Compound, System, Theory, Remark, Quadrupole coupling C_Q of ⁶⁷Zn [MHz]
low-density amorphous InGaZnO4 (5.24 g/cm³), "Zn atom (bonded to 4 O; 3.55 Å from the defect) at an O vacancy holding two H (charge 0; as two H on metals; the missing O was bonded to 2 Ga and 1 Zn; nearest metals Zn at 1.7 Å, Ga at 2.0 Å, Ga at 2.7 Å, Zn at 2.8 Å and Zn at 3.5 Å)", LAK on r²SCAN geometries, such values missed their lab check; a learned potential made the glass; includes a lasting rearrangement of the glass, -16.5